Calculated properties

La6Ge2AsTe3 [C2/m, No. 12] by Meep, on r2SCAN+rVV10 → wire-grid extinction ratio at 365 nm 18.9 dB, wire-grid transmittance at 365 nm 69 %
MnP-type ZrTe [Pnma, No. 62] by r²SCAN → bulk modulus 91 GPa
Hf3AlN [Cmcm], (011) surface by r2SCAN+rVV10 → work function 3.8 eV
Li2Mg2Ge5O13 [P-1, No. 2] by r²SCAN → calculated least direct gap 3.89 eV
TiTa2C [Cmmm, No. 65] by r2SCAN, for the best-conducting or the mean polarisation (remark: above a zero of ε1 at 1.55 eV that is too damped to count) → energy of the lowest plasmon for the best-conducting or the mean polarisation 20.06 eV
Cu2CdSiSe4 [I-42m, No. 121] by ensemble Monte Carlo (on r2SCAN's valleys corrected by HSE06) → fall of the electrons' velocity between the field of its maximum and twice that field 25 %, maximum drift velocity of electrons 1.61 10⁷ cm/s, field at which electrons reach 90% of their maximum velocity 13 kV/cm, electron mobility along the field by Monte Carlo 1300 cm²/(V s), field at the electrons' peak velocity 18 kV/cm, mean energy of electrons at 100 kV/cm 0.793 eV
MgZrNb2O8 [P2, No. 3], temperature: 300 by r²SCAN → lattice thermal conductivity along c at 300 K by the Boltzmann equation in r2SCAN 5.79 W/(m K)
rock-salt BaSe [Fm-3m, No. 225] by HSE06 → calculated least direct gap 3.04 eV [measured: smallest direct gap = 3.66 eV (NaCl type, single crystal, 2 K, direct gap at X point)]
CeNi4Zn8 [I4/mmm, No. 139] by r²SCAN → volume 14 Å³ per atom
(10-17)-oriented ordered Mg0.8Hg0.2S surface [R-3m, No. 166] by r2SCAN+rVV10 (remark: may be polar) → surface energy 0.7 J/m²
Er2GaTe [Cmcm, No. 63] by r²SCAN → density 8.67 g/cm³, energy above competing phases 1 meV/atom, states at Fermi level 0.58 per eV per atom
CaThNb2O8 [C2, No. 5] by r²SCAN → energy of formation -3.4 eV per atom
(010)-oriented orthorhombic Cu2ZnGeS4 surface by r2SCAN+rVV10 → ionization potential 5.1 eV
NaGaO2 [Pna21] by r²SCAN → density 3.95 g/cm³, energy above competing phases -118 meV/atom, cohesive energy 4.46 eV/atom [measured: density = 3.91 g/cm³ (β-NaFeO2 type)]
BaMnV2O8 [C2/c, No. 15], temperature: 300 by r2SCAN+U (remark: without scattering by spins) → lattice thermal conductivity in its best direction at 300 K by the Boltzmann equation in r2SCAN+U 3.17 W/(m K), mean lattice thermal conductivity with one isotope of each element at 300 K by the Boltzmann equation in r2SCAN+U 2.41 W/(m K), lattice thermal conductivity along a at 300 K by the Boltzmann equation in r2SCAN+U 1.97 W/(m K), lattice thermal conductivity along b at 300 K by the Boltzmann equation in r2SCAN+U 3.17 W/(m K), lattice thermal conductivity along c at 300 K by the Boltzmann equation in r2SCAN+U 2.08 W/(m K)
Dy2Mo3O12 [P-421m, No. 113] by r2SCANh, of the electrons alone, at long wavelengths → birefringence 0.044, refractive index 1.772